Simulation summary

When the reaction C4H12NOSi* + H* → C4H13NOSi at a full inhibitor layer of bis(dimethylamino)dimethylsilane (bound by SiMe2(NMe2)2 + H* → SiC4H12N* + C2H7N; 1.4 per nm²) on Cu2O(100) with 5.6×10¹⁴ cm⁻² bridging OH (copper native oxide model) (surface cell area 1.43 nm²) is calculated with transition-state theory on optB88-vdW//r²SCAN+rVV10 (remark: r2SCAN+rVV10 missed its lab check on layers' densities and losses; a higher saddle may lie on the way; its electronic state is in doubt; the saddle may be that of another motion), the log10 of the net rate per site in s⁻¹ at 150 °C, ignoring competing reactions is -21.5, the log10 of the net rate per site in s⁻¹ at 250 °C, ignoring competing reactions is -13.7, the log10 of the net rate per site in s⁻¹ at 350 °C, ignoring competing reactions is -8.4 and the log10 of the net rate per site in s⁻¹ at 450 °C, ignoring competing reactions is -4.6.